Calculated properties

When interstitial Zn (Zn_{i}) in wurtzite gallium nitride (in the q = +2 charge state) is calculated with r2SCAN, the interatomic distance r between Zn and its 4th–6th closest N atoms is 2.55 angstrom and the bond-stretching force constant k between Zn and its 4th through 6th closest N atoms is -0.4 eV/Å².

We ran r2SCAN on interstitial Zn (Zn_{i}) in β-silicon nitride (in the q = +2 charge state) and found that its separation between the zinc atom and each of its 3 nearest nitrogen atoms is 2.20 angstrom.